compound & symmetry & system & functional & remark & result \\
\hline
tin sulfide (SnS) & - & two-dimensional structure & PBE & - & electron affinity 3.14 eV \\
Fe-Mn compound FeMn & P4/mmm & - & PBEsol & doubtful: a missing or small moment may come from starting with too little spin, or none & volume 10.1 Å³/atom \\
RhCo & P-6m2 & - & PBE & - & density of states within about 0.2 eV of the Fermi level 1.123 states/eV per atom; mean Fermi velocity 3.545 10⁵ m/s; spin polarisation near the Fermi level -21.38 %; largest spin moment on one atom 1.937 μB \\
Ru4GeSn & P-6m2 & cell parameters taken from Pt4GeSn & PBEsol & - & density of states within about 0.2 eV of the Fermi level 1.543 states/eV per atom; spin polarisation near the Fermi level -31.21 %; largest spin moment on one atom 0.576 μB \\